Computed values

formula  space group  case  method  remark  result
cubic osmium monosilicide  #221  randomly distributed Os_Si substitutional defects, Mott two-current model, 6.1 in every 100 lattice sites, equivalent to 12% of Si sites, spins initialized ferromagnetically, lattice vibrations neglected, direction-averaged  PBEsol + Kubo-Greenwood  spin mixing could raise it; spin-orbit coupling, which is left out, would probably raise it; relaxed without spin  residual resistivity ρ_0 155 uOhm cm; residual resistivity per unit defect concentration 25 μΩ cm per % of sites
elementary step SiFI3* → SiFI2* + I* at the Co/Si-terminated (110) surface of CoSi2  -  -  rev-vdW-DF2  not checked against measurements  reaction energy with each species adsorbed separately -1.51 eV
the gas-phase protolysis B(CH3)(OH)2 + H2O → B(OH)3 + CH4  -  -  transition-state theory with Eckart tunneling on PW6B95-D3(BJ)//ωB97X-D3(BJ)  the same calculation in ωB97M-V missed its lab check on rates  log10 k at 100 °C (high-pressure limit, k in cm³ molecule⁻¹ s⁻¹) -34.2; log10 k at 200 °C (high-pressure limit, k in cm³ molecule⁻¹ s⁻¹) -29.9; log10 k at 300 °C (high-pressure limit, k in cm³ molecule⁻¹ s⁻¹) -27.0; log10 k at 400 °C (high-pressure limit, k in cm³ molecule⁻¹ s⁻¹) -24.9
4H-SiC(11-20), clean before adsorbing 7.5 Br nm⁻²  -  reaction HBr(g) → Br(surface) + 1/2 H2(g), 1.07 nm^2 surface supercell  HSE06//r²SCAN+rVV10  r2SCAN+rVV10 missed its lab check on metals  average reaction energy from zero to this coverage -0.97 eV
amorphous gallium-zinc oxide (5:1 Ga:Zn)  -  Ga atom (bonded to 4 O; 3.62 Å from the defect) at an O vacancy (charge +2; the missing O was bonded to 2 Ga and 1 Zn; nearest metals Ga at 1.8 Å, Zn at 2.4 Å, Ga at 2.5 Å, Ga at 3.2 Å and Ga at 3.5 Å)  r²SCAN  such values missed their lab check; a learned potential made the glass  ⁷¹Ga quadrupolar coupling constant C_Q 23.9 MHz; quadrupolar asymmetry parameter η_Q 0.57
one added water molecule (whole or as two hydroxyls) in amorphous Ga-Zn oxide (Ga:Zn = 1:1)  -  at a site beside a void where it rests at charge 0 as two hydroxyls, with O bonded to Ga at 1.92 Å, Zn at 2.12 Å, and O bonded to Zn at 2.07 Å, Zn at 2.13 Å, Zn at 2.20 Å  DD-PBE0  a learned potential made the glass; not checked against measurements, and a related check on crystals missed; one site in one model; includes a lasting rearrangement of the glass  energy of the dissociated state (two OH groups) relative to the molecular state -0.81 eV
rutile tin dioxide  #136  Sb_Sn-Vac_Sn, charge -2, spin 1/2, about C1 symmetry, nucleus: O with 3 Sn at 2.07 to 2.09 Å, 2.62 Å from the atom with the most spin  r²SCAN on HSE06 geometries  not fully relaxed; in a test radical the isotropic part was over 25% off the all-electron value  isotropic ¹⁷O HFCC -16.6 MHz; electron–nuclear dipolar coupling constant T for ¹⁷O (A∥ = A_iso + 2T) -15.7 MHz
Si0.5Ge0.5(100), dimers OH-terminated on Si and H-terminated on Ge, alternating sides along the row  -  band of the symmetric Hf-N stretch of N bonded to two C and Hf (mixed with the rock of CH3 bonded to N; symmetric N-C stretch of CH3 bonded to N; one mode per cell) at the reacting site after the step O-H* + Hf(NMe2)4 → O-Hf(NMe2)3* + HNMe2, supercell cross-section 1.2 nm²  PBEsol  not checked against measurements; one random arrangement of the alloy; the product may have lower forms  IR band intensity per simulation cell (electric field along the surface normal) 6.8 km/mol
bare Ta(110) surface  -  band of the C-H stretch of CH bonded to two C and Ta (one mode per cell) at the reacting site after the step RuCp2 → Ru(C5H5)* + C5H5*, supercell cross-section 1.2 nm²  PBEsol  not checked against measurements; the product may have lower forms  IR band intensity per simulation cell (electric field along the surface normal) 0.0 km/mol
Ga diffusion along the (11-21)[1-100] symmetric tilt grain boundary in hcp Ru  -  -  RPBE  the same calculation in r2SCAN missed its lab check  activation enthalpy of diffusion in the [1-100] direction, including any defect formation enthalpy 2.94 eV; activation enthalpy of diffusion in the [11-2-6] direction, including any defect formation enthalpy 2.97 eV; change in diffusion activation energy from bulk to boundary (direction of lowest activation energy) -1.41 eV; minimum Q_gb plus segregation energy, relative to lattice diffusion -1.99 eV
AlN(10-10) with one NH2 on each surface Al atom and one H on each surface N atom  -  surface N atom (bonded to 2 H and Al, and to Ga of the adsorbate; donating 2 H bonds to N; 0.1 Å above the adsorbate-free surface's top heavy atom) beside intact adsorbed GaMe3, surface coverage 1.08 nm⁻²  HSE06 ΔSCF on r²SCAN+rVV10 geometries  its lab check passed, but had no case like this  N 1s binding energy (referenced to the vacuum level of the adsorbate-free surface, calibrated to one measured line) 402.58 eV; ΔE_B(N 1s) relative to the substrate line 1.64 eV
a bilayer of MoSSe (S-Mo-Se from the bottom) on MoSSe (Se-Mo-S from the bottom) sliding from AbA BcB to AbA CaC stacking  -  under a vertical pressure of 1 GPa, sites lettered from the bottom, anions in capitals  r²SCAN+rVV10  not checked against measurements  E_DW (shear wall, FK model) 1.080 eV/nm; tensile domain wall energy γ_DW from the Frenkel-Kontorova model 1.750 eV/nm; width of a tensile domain wall in the Frenkel–Kontorova model 5.47 nm
pristine Ti(0001)  -  surface Ti atom (bonded to 2 H and 9 Ti, and to 2 C of the adsorbate; 0.5 Å above the adsorbate-free surface's top heavy atom) beside reacted SiMe3(NHSiMe3) (split into C6H12NSi2 (on Ti) and 7 × H (on Ti)), surface coverage 0.84 nm⁻²  r²SCAN ΔSCF on r²SCAN+rVV10 geometries  its lab check passed, but had no case like this; other products may be lower  Ti 2p3/2 core-level binding energy (CLBE, Fermi-level reference, aligned to one measured peak) 454.06 eV; ΔE_B(Ti 2p3/2) relative to the substrate line 0.34 eV; initial-state component of the Ti 2p3/2 binding energy shift with respect to the substrate line 0.30 eV; final-state relaxation term in BE(Ti 2p3/2) − BE(substrate Ti 2p3/2) 0.04 eV
Y,H-codoped polar orthorhombic HfO2 (Pca2₁) with Y on 3.12% of cation sites and H on 1.56% of anion sites  -  stress-free, single Hf31YO63H special quasirandom structure, collective polarization reversal through the Pbcm intermediate with oxygen crossing the cation planes  r²SCAN+rVV10  not checked against measurements  ferroelectric switching barrier 163.7 meV per formula unit; energy of the switched state relative to the initial state, with the dopant sites unchanged -0.1 meV per formula unit; spontaneous polarization P_s (half the switched charge along c) 67.4 μC cm⁻²
indium phosphide  -  B_In-H_i, charge 0, spin 1/2, about C3v symmetry, nucleus: B with 1 H at 1.27 Å and 3 P at 2.04 Å, part of the defect, 3.21 Å from the atom with the most spin  r²SCAN on HSE06 geometries  this charge is never the stable one; in a test radical the isotropic part was over 25% off the all-electron value  isotropic ¹¹B hyperfine coupling constant 115 MHz; b(¹¹B) (A∥ = a + 2b) 14.9 MHz
fully H-covered Si(110) surface (one terminal H per first-layer Si)  -  band of the antisymmetric Si-C stretch of CH3 bonded to Si (mixed with the rock of CH3 bonded to Si; 2 modes per cell) at the reacting site after the step Si-H* + SiMe3(NMe2) → Si-SiMe3* + HNMe2, supercell cross-section 1.3 nm²  PBEsol  not checked against measurements; the product may have lower forms  IR band intensity per simulation cell (electric field along the surface normal) 0.0 km/mol